First-principles data

Calculations on tetragonal Sn₂CuIn [P4/mmm] with r2SCAN yield a formation energy of 0.31 eV per atom.
Calculations on ScCuOS [R-3m] with PBEsol yield a formation energy of -1.99 eV per atom.
With r2SCAN, we obtain for TiCr5 [C2/m] a formation energy of 0.24 eV per atom.
With PET-OMat-S (machine-learned potential), we obtain for AgZr6Al [P4/mmm] a formation energy of -0.15 eV per atom.
With GAM, we obtain for rhombohedral BaPdSn₂ [R3̄m] a formation energy of -0.49 eV per atom.
With AM05, we obtain for Ti2Cu2Si2AsP [P4mm] a formation energy of -0.62 eV per atom.
With r2SCAN+SOC, we obtain for monoclinic MgCdZnTe₂Se [C2] a formation energy of -0.79 eV per atom.
Calculations on tetragonal Pd₅SiAs [P4/mmm] with r2SCAN yield a formation energy of -0.41 eV per atom.